First-principles data

* triclinic BaPt2InSn (P-1), neutral C interstitial, 30-atom cell, from the pure elements: rev-vdW-DF2 (remark: doubtful: it includes the strain energy of another functional's geometry) formation energy 2.4 eV
* HfTi4Mo3Si8 (Pmm2), Ga substituting for Si (site 2 of 4), 1 in 16: PBEsol density of states within about 0.4 eV of the Fermi level 0.579 states/eV per atom